Calculated properties

According to r2SCAN+rVV10, a rearranged configuration of a-SiO2 with free surface OH after HCl adsorption at 1.4 molecules/nm² (1.45 nm² cell) (remark: a rebuilt layer, which a real surface needn't reach; from a provisional projection; one patch of a glass that a learned potential made) has a mean H-O ICOHP (added H bonded to 1 O) of -9.30 eV and a mean H-O bond order ICOBI (added H bonded to 1 O) of 0.78.